Computed values

[r2SCAN+rVV10] amorphous HfO2 bearing 6.7 OH groups per square nanometer, surface O atom (bonded to H and Hf, and to Ta of the adsorbate; donating an H bond to O; 1.5 Å below the adsorbate-free surface's top heavy atom) beside intact adsorbed TaF5, coverage 0.84 × 10¹⁴ cm⁻² (remark: one small patch, and a learned potential made the glass): r(O-H) = 1.01 Å, r(O-Hf) = 2.16 Å, interatomic distance of the O-Ta bond (substrate to adsorbate) = 2.10 Å, H-bond distance between its own H and the accepting O atom = 1.68 Å
[r2SCAN+rVV10] hydroxylated anatase TiO2(001), with 4.7 terminal OH per nm², O atom (bonded to H and C, and to Ti of the surface) of intact adsorbed BuOH, coverage 0.78 per nm² (remark: the real surface's full reconstruction is left out): r(O-H) = 0.96 Å, r(O-C) = 1.45 Å, adsorbate–surface O–Ti bond length = 2.16 Å, vertical distance above the highest heavy atom of the adsorbate-free surface = 0.6 Å
[r2SCAN+rVV10] clean In2O3(111) (bixbyite, space group Ia-3), O atom (bonded to H and C, and to In of the surface; donating an H bond to O) of intact adsorbed EtOH, coverage 0.56 × 10¹⁴ cm⁻²: r(O-H) = 1.00 Å, r(O-C) = 1.44 Å, adsorbate–surface O–In bond length = 2.36 Å, H-bond distance between its own H and the accepting O atom = 1.73 Å, vertical distance above the highest heavy atom of the adsorbate-free surface = 1.0 Å